At the DFT-PBEsol level, a neutral Au vacancy in Au2Cu2Sn (P4/mbm) (30-atom cell, from the pure elements) (remark: doubtful) shows a formation energy of 0.95 eV.

According to DFT-PBEsol, a neutral Si vacancy (6-fold site) in Sr10Si10O (C2/m) (42-atom cell, from the pure elements) has a formation energy of 1.62 eV.

At the SevenNet-l3i5 (machine-learned potential) level, neutral V_Cu (site 1 of 2) in monoclinic In₂Cu₂SiS₆ (Cc) (44 atoms per supercell, pure elements as reference) shows a formation energy of 0.33 eV.

According to DFT-HSE06, neutral W_Nb in tetragonal WNbO₄ (I4₁md) (36 atoms per supercell, pure elements as reference) (remark: doubtful: it includes the strain energy of another functional's geometry) has a formation energy of 2.34 eV.

According to DFT (LDA), neutral V_Ba in tetragonal Sn₄Ir₃RhBa₂ (P4̄m2) (30 atoms per supercell, pure elements as reference) (remark: doubtful: it includes the strain energy of another functional's geometry) has a formation energy of 4.53 eV.

At the TM level, neutral V_Zn (site 6 of 7) in rhombohedral Zn₇S₆Te (R3m) (42 atoms per supercell, pure elements as reference) (remark: doubtful: it includes the strain energy of another functional's geometry) shows a formation energy of 2.18 eV.

At the r2SCAN+D3(BJ) level, neutral Hfᵢ in rhombohedral Hf₂InCuO₆ (R3) (70 atoms per supercell, pure elements as reference) (remark: doubtful) shows a formation energy of 0.72 eV.

At the DFT-HSE06 level, neutral V_Sb (8-fold site) in tetragonal Pt₄Zr₃Sb₄ (I4̄2m) (33 atoms per supercell, pure elements as reference) (remark: doubtful: it includes the strain energy of another functional's geometry) shows a formation energy of 5.07 eV.

At the vdW-DF-cx level, a neutral N interstitial in Pt2Cu3 (Pm) (30-atom cell, Cu-rich) (remark: doubtful: it includes the strain energy of another functional's geometry) shows a formation energy of 1.89 eV.

According to DFT-HSE06, neutral S_Mo (next to 1 S, 1 Se and 4 Te) in monoclinic Mo₂SSeTe₂ (Pm) (36 atoms per supercell, pure elements as reference) (remark: doubtful: it includes the strain energy of another functional's geometry) has a formation energy of 5.08 eV.

According to DFT-r2SCAN, a neutral Ge-on-Sn antisite (site 1 of 2) in Sn3GeO8 (Immm) (24-atom cell, from the pure elements) (remark: doubtful) has a formation energy of 0.65 eV.

According to SevenNet-l3i5 (machine-learned potential), neutral V_Ta in tetragonal Ta₂CaBaO₆ (P4/mmm) (40 atoms per supercell, pure elements as reference) has a formation energy of -1.13 eV.

At the PET-MAD-S 1.6 (machine-learned potential) level, a neutral S-on-Pb antisite (site 1 of 4) in Pb4Sn3S5Se2 (Cm) (42-atom cell, from the pure elements) shows a formation energy of 1.64 eV.

At the r2SCAN+SOC level, neutral Hᵢ in trigonal Sn₂CoTa₆ (P31m) (27 atoms per supercell, pure elements as reference) (remark: doubtful: it includes the strain energy of another functional's geometry) shows a formation energy of -0.02 eV.

According to DFT-PBEsol, neutral Vac_Cr (site 1 of 2) in rhombohedral VMoCr₂O₆ (R3) (40 atoms per supercell, pure elements as reference) has a formation energy of 1.00 eV.

According to WC, neutral Bᵢ in tetragonal Pd₉TaY₂ (P4/mmm) (24 atoms per supercell, pure elements as reference) (remark: doubtful: it includes the strain energy of another functional's geometry) has a formation energy of 0.13 eV.

According to DFT-r2SCAN, neutral Cu_Ga in rhombohedral GaCuPd₂Sc₄ (R3̄m) (32 atoms per supercell, pure elements as reference) has a formation energy of 0.82 eV.

According to DFT-PBEsol, a neutral O vacancy (next to 2 Ga) in Ba2GaNbO6 (P4/mmm) (30-atom cell, from the pure elements) has a formation energy of 4.27 eV.

According to SevenNet-l3i5 (machine-learned potential), neutral Re_Mo in orthorhombic ReVMo₂Te₈ (Imm2) (24 atoms per supercell, pure elements as reference) (remark: doubtful: it includes the strain energy of another functional's geometry) has a formation energy of 1.11 eV.

At the AM05 level, a neutral Cu-on-Ru antisite (site 2 of 2) in Ru2Ni3CuAl6 (P4mm) (48-atom cell, from the pure elements) (remark: doubtful: it includes the strain energy of another functional's geometry) shows a formation energy of 0.33 eV.

At the BEEF-vdW level, a neutral O vacancy in Hg2NiTeO6 (R-3) (40-atom cell, from the pure elements) (remark: not the ground state; doubtful: it includes the strain energy of another functional's geometry) shows a formation energy of 1.84 eV.

According to MACE-MPA-0 (machine-learned potential), a neutral In-on-Sc antisite in Sc3Pd2In3 (P-62m) (24-atom cell, from the pure elements) has a formation energy of 1.24 eV.

At the r2SCAN+rVV10 level, a neutral Cr vacancy (next to 9 Cr and 5 V) in V3Cr5 (P4/mmm) (32-atom cell, Cr-rich) shows a formation energy of 3.45 eV.

At the DFT-r2SCAN level, neutral V_Te (next to 1 Cd and 3 Zn) in trigonal Zn₄Cd₄S₅Te₃ (P3m1) (48 atoms per supercell, pure elements as reference) shows a formation energy of 3.09 eV.